First-principles data

Ba5Si8O21 (C2/c) by r2SCAN → distance to the convex hull 4 meV/atom, cohesive energy Ec 6.34 eV per atom, ρ 3.88 g/cc [measured: Ba5Si8O21 (C2/c): density = 3.93 g/cm³ (Eu-doped)]
CaCu5-type YFe5 by r2SCAN → single-axis rms displacement u_rms (Y, 298 K) 0.078 Å, single-axis rms displacement u_rms (Fe, 298 K) 0.080 Å